Calculations on the initial uptake of tetrakis(dimethylamido)molybdenum after the inhibitor aniline (100 Pa; a full layer wherever it stays) on clean Mo(110) vs. amorphous SiO$_{2}$ with 4.1 OH/nm² (partial pressure of the precursor: 10 Pa) with transition-state theory on optB88-vdW//r2SCAN+rVV10 (no better than guessing on published processes) (remark: r2SCAN+rVV10 missed its lab check on sticking probabilities; first steps on ideal surfaces, not a film's selectivity; one patch of a glass that a learned potential made; the slab has a lower form; this approach missed its lab check on selectivity; uptake on SiO2 may be too high) yield a log10 uptake rate on Mo(110) minus log10 uptake rate on SiO$_{2}$ at 150 °C of -18.3, a log10 uptake rate on Mo(110) minus log10 uptake rate on SiO$_{2}$ at 250 °C of -16.6 and a log10 uptake rate on Mo(110) minus log10 uptake rate on SiO$_{2}$ at 350 °C of -15.4.